Calculated properties

formula	space group	case	theory	remark	result
(100) PS₂Sc₄Si surface	#119	10.5 Å slab	r2SCAN	doubtful	electronic density of states near the Fermi level (within about 0.2 eV) 0.261 states/eV per atom
AgLaZn₂	#225	-	PBEsol	-	electronic density of states near the Fermi level (within about 0.2 eV) 0.397 states/eV per atom; average electron speed at the Fermi level 4.816 10⁵ m/s
(101̄1) AlSi₂Y surface	#164	16.9 Å slab	r2SCAN	-	specific surface energy 1.42 J/m²
Al₂NiO₄	#141	Ti_Ni, substituted fraction x = 1/4	PBEsol	-	lattice parameter a 5.716 Å; c-axis lattice parameter 8.150 Å; avg. dopant–NN distance (4 neighbors) 1.880 Å; ΔV_atom/V_atom 1.371 %
(110) LiPdScSn surface	#216	11.4 Å slab	HSE06	-	calculated electronic band gap 0.00 eV
CuPdScSn	#216	Si_Sn, substituted fraction x = 1/8	r2SCAN	-	lattice parameter a 6.433 Å; avg. dopant–NN distance (8 neighbors) 2.570 Å; ΔV_atom/V_atom -1.447 %
(001) AuBa₂O₄ surface	#139	6.4 Å slab	optPBE-vdW	-	work function Φ 3.39 eV
BaPdCuSi	R3m	Ag substituting for Cu, 25% Ag	mTASK	-	electronic density of states near the Fermi level (within about 0.4 eV) 0.339 states/eV per atom
(101̄0) Al₃Au₂CuHf₃ surface	#189	17.5 Å slab	HSE06	doubtful: it includes the strain energy of another functional's geometry	specific surface energy 2.03 J/m²
Ge₃O₂Sc₄Y₂	#139	-	HISS	-	electronic density of states near the Fermi level (within about 0.4 eV) 0.402 states/eV per atom
Al₂As₃Ga₄PSb₂	#1	-	HSE06	-	calculated electronic band gap 1.26 eV
PuH2	Fm-3m	neutral Pu vacancy, 24-atom cell	r2SCAN	not the ground state	electronic density of states near the Fermi level (within about 0.4 eV) 0.623 states/eV per atom; spin polarization ratio near the Fermi energy 70.42 %; net spin magnetization integrated over the cell 38.51 μB; largest on-site spin moment 4.529 μB
(110) Cl₃IPdRb₂ surface	#38	8.2 Å slab	PET-OMat-S (machine-learned potential)	-	specific surface energy 0.13 J/m²
(001) Cr₂O₆Te surface	#136	9.1 Å slab	r2SCAN	-	ionisation energy 7.19 eV
ordered Hf₀.₅Zr₀.₅Ag	#35	-	PET-OMat-S (machine-learned potential)	-	bulk modulus 105 GPa
BaInO₅Ta	#15	In_Ta×, 32 atoms per supercell	DD-RSH-CAM	-	calculated energy gap between occupied and unoccupied states 3.813 eV; net spin magnetization integrated over the cell 2 μB; largest on-site spin moment 0.827 μB